First-principles data

| Compound | Symmetry | System | Theory | Specific surface energy [J/m²] |
|---|---|---|---|---|
| antiperovskite Ca3SbN | - | (210) surface plane | r²SCAN+rVV10 | 1.25 |
| monoclinic BaCaCrF7 | P21/c | (11-1) surface plane | r²SCAN+U | 0.53 |
| Lu2SiO5 | P21/c | (20-1) surface | r²SCAN | 1.02 |
| Sc2AlSi2 | P4/mbm | (110) surface | r²SCAN | 1.46 |